First-principles data

Formula & Space group & Functional & Elastic stiffness c44 [GPa] & ν$_{H}$ & Longitudinal wave velocity of the polycrystalline aggregate [km/s] & Speed of sound (shear waves, polycrystal) [km/s] & θ$_{D}$ from the mean sound velocity [K] \\
\hline
Al$_{2}$Cu$_{2}$Co & R3m & SevenNet-l3i5 (machine-learned potential) & 54.80 & 0.356 & 6.245 & 2.950 & 421.7 \\